Computed values

ordered Hf$_{0.5}$Zr$_{0.5}$Si$_{0.5}$Ge$_{0.5}$Se$_4$ in P2, 2 + 2 superlattice / r2SCAN / density: 6.157 g/cc / average nearest-neighbor distance ⟨d$_{NN}$⟩: 2.430 Å / lattice parameter along the a axis: 6.221 Å / b: 13.96 Å / c-axis length: 6.223 Å / lattice angle β of the conventional cell: 90.06 °